Crystal, System, Theory, Remark, "EB(Ga 2p) − ⟨EB(Ga 2p, defect-free film)⟩ [eV]"
low-density amorphous InGaZnO4 (4.75 g/cm³), "Ga atom (neighbours O at 1.79, 1.81, 1.84 and 1.84 Å; nearest metal In at 2.97 Å; 2.38 Å from the defect) at interstitial H (charge +1; as a hydroxyl; nearest metals Ga at 2.4 Å, Zn at 2.6 Å, Ga at 3.2 Å, In at 3.2 Å and Ga at 3.4 Å)", LAK ΔSCF on r2SCAN geometries, "not checked against measurements; a learned potential made the glass; includes a lasting rearrangement of the glass; without the cell's charged background, about 0.2 eV higher per unit of positive charge", -0.17